DFT results

Mo7 V1 (No. 123), Ta-on-vanadium substitution (Ta$_{\mathrm{V}}$), sublattice concentration 1/4
functional: r2SCAN
energy of substitution: 0.0 eV